DFT results

Compound & Case & Method & Interatomic distance R(Ti-I) for the bond cleaved during the reaction [angstrom] & Mayer bond order for the titanium–iodine bond that undergoes cleavage in the reaction & Interatomic distance R(Si-H) for the bond cleaved during the reaction [angstrom] & Mayer bond order for the silicon–hydrogen bond that undergoes cleavage in the reaction & Ti–H distance (bond formed in the reaction) [angstrom] & MBO(Ti–H) for the bond formed during the reaction \\
\hline
pre-reaction complex of the gas-phase ligand exchange TiH3I + SiH4 → TiH4 + SiH3I & calculated as a singlet & ωB97X-D3(BJ) & 2.55 & 1.12 & 1.55 & 0.70 & 1.98 & 0.25 \\